First-principles data

According to r²SCAN+rVV10, CaPd4O8 in R-3m ((0001) plane strained biaxially by -3%) (remark: doubtful: the average over energy may be far from the value at the Fermi level itself, and can even change the other way) has a DOS within ~0.4 eV of EF of 0.791 states/eV per atom.

According to PET-OMat-S (machine-learned potential), MnFe4Ni3 in C2 (remark: without LO-TO splitting) has a highest Γ-point phonon frequency of 282 cm^-1.

At the r²SCAN+SOC level, Sn4SSe6Te in P3m1 (remark: doubtful: it includes the strain energy of another functional's geometry) shows a formation energy per atom of -0.37 eV atom⁻¹.

According to optB86b-vdW, TaCr2InB4 in Pmmm has a DOS within ~0.2 eV of EF of 0.491 states/eV per atom.

According to MEAM (force field), MnFe3 in Pmma (under uniaxial strain of +1.5% in the [100] direction) has a cell volume per atom of 11.9 A^3/atom.

According to r2SCAN meta-GGA, Hf3ZrC2S2 in P-6m2 (P-6m2 configuration, 20% heteroatomic pairs) has a DOS within ~0.4 eV of EF of 0.201 states/eV per atom and a relative energy E_rel (reference: P3m1 ordering) of -0.048 meV atom⁻¹.

At the DFT (PBEsol) level, SrAg2S2 in C2/c (remark: doubtful: it relaxed to a cell whose proportions differ from the given one's by over 8%) shows a formation energy per atom of -0.88 eV atom⁻¹.

At the DFT (PBEsol) level, BeCdHg4Zn2Te8 in Cm (at 4 GPa) shows a cell volume per atom of 28.8 A^3/atom.